DFT results

BEEF-vdW gives an As-on-Ge substitution (As_Ge) in Ca3IrIn3Ge2 [No. 157] (substituted fraction x = 1/6) a substitution energy E_sub of -1.00 eV.

DFT-PBEsol gives an In-on-Ge substitution (In_Ge) in Sr3GeO5 [No. 140] (substituted fraction x = 1/4) a substitution energy E_sub of 3.79 eV.

DFT (r2SCAN) predicts that a W-on-Lu substitution (W_Lu) in zircon-type LuVO4 [No. 141] (substituted fraction x = 1/6) has a substitution energy E_sub of 7.68 eV.

hybrid DFT (HSE06) predicts that a Ge-on-Ga substitution (Ge_Ga) (site 1 of 2) in AgGa2Se4 [No. 82] (substituted fraction x = 1/10) (remark: doubtful: it relaxed to a cell whose proportions differ from the given one's by over 8%) has a substitution energy E_sub of -0.10 eV.

rev-vdW-DF2 predicts that an Au-on-Pd substitution (Au_Pd) (12-fold site) in Pd5InGe [No. 123] (substituted fraction x = 1/20) (remark: doubtful: it includes the strain energy of another functional's geometry) has a substitution energy E_sub of 0.06 eV.

rMS-RPBEl predicts that Nb substituting for Zr (site 1 of 2) in Zr3MoRu2Si3 [Cm] (1 in 9) (remark: doubtful: it includes the strain energy of another functional's geometry) has a substitution energy E_sub of 0.67 eV.

DFT-PBEsol predicts that a Nb-on-Ta substitution (Nb_Ta) in TaIr2 [No. 62] (substituted fraction x = 1/8) has a substitution energy E_sub of 0.22 eV.

DFT (r2SCAN) gives an As-on-P substitution (As_P) (6-fold site) in MgFe6P4 [No. 187] (substituted fraction x = 1/12) a substitution energy E_sub of 1.14 eV.